DFT results

Calculations on InAs (space group F-43m) (in shear on (111) along [1-10], other stresses relaxed) with DFT-r2SCAN yield a shear modulus (at small strain) of 22.6 GPa.
With r2SCAN+rVV10, we obtain for MoS2 (space group P6_3/mmc) (2H, (10-10)[-12-10] shear, all other stress components relaxed) a shear modulus (at small strain) of 86 GPa.
Calculations on Ta (space group Im-3m) (under (123)[-1-11] shear, all other stress components relaxed) with DFT-r2SCAN yield a shear modulus (at small strain) of 57 GPa.
With DFT-r2SCAN, we obtain for VN (space group Fm-3m) (under (110)[1-10] shear, all other stress components relaxed) (remark: in r2SCAN the structure is unstable, or nearly so, even before it's strained) a shear modulus (at small strain) of 237 GPa.